First-principles data

* GaEuLiF6 in #163: HSE06 computed direct gap Eg^dir 2.60 eV
* Pd5MgP2 in #71: r2SCAN mean atoms-in-molecules (AIM) charge on Mg 1.58 e, mean atoms-in-molecules (AIM) charge on Pd -0.32 e, mean atoms-in-molecules (AIM) charge on P 0.02 e
* Cd2SrRb3F9 in #164: r2SCAN computed E_gap 4.88 eV
* CuMg3La in #11: r2SCAN Fermi-level density of states 0.52 per eV per atom
* RhSeBr in P21/m: r2SCAN+rVV10 volume 22.5 Å³ per atom
* Mg3HfIn4 in I4/mmm: r2SCAN mean Mg Bader volume 7.4 Å³, mean Hf Bader volume 21.7 Å³, mean In Bader volume 32.9 Å³
* PbRb2S2 in #14: r2SCAN+rVV10 splitting of the top two valence bands 0.26 eV
* SnTeS4 in #10: r2SCAN+rVV10 computed E_gap 0.87 eV
* Sr2CaTaO6 in P21/c: r2SCAN mean atoms-in-molecules (AIM) charge on Sr 1.63 e, mean atoms-in-molecules (AIM) charge on Ca 1.57 e, mean atoms-in-molecules (AIM) charge on Ta 2.99 e, mean atoms-in-molecules (AIM) charge on O -1.30 e
* Ru6Ti5Sc in #71: r2SCAN Ti–Ru nearest-neighbor distance 2.62 Å, Sc–Ru nearest-neighbor distance 2.70 Å
* InCuTlF6 in #74: r2SCAN+U indium 5s occupation number per atom 0.4, band center ε_5s − E_VBM of occupied In states -5.58 eV, indium 5p occupation number per atom 0.5, band center ε_5p − E_VBM of occupied In states -3.89 eV, fluorine 2p occupation number per atom 5.6, band center ε_2p − E_VBM of occupied F states -2.96 eV
* Sn4Sb2P in #166, 119Sn nuclear gamma resonance (NGR) spectrum: r2SCAN+rVV10 ⟨δ⟩ relative to CaSnO3 or SnO2 2.72 mm/s
* ZnRhNbMg in #216: r2SCAN Mg–Rh nearest-neighbor distance 2.73 Å, Mg–Zn nearest-neighbor distance 2.73 Å, Nb–Rh nearest-neighbor distance 2.73 Å
* C22H32N4O4 in P-1: r2SCAN+rVV10 B/G 2.29, speed of sound (longitudinal) 3.88 km/s, vt 2.04 km/s, vm 2.28 km/s, Debye temperature θD 335 K, κph,min 1.1 W m⁻¹ K⁻¹
* RbTcBr5 in C2/c: r2SCAN+rVV10 net spin moment 0.00 μB/atom
* SnLiKAs2 in #12: r2SCAN+rVV10 volume 27.6 Å³ per atom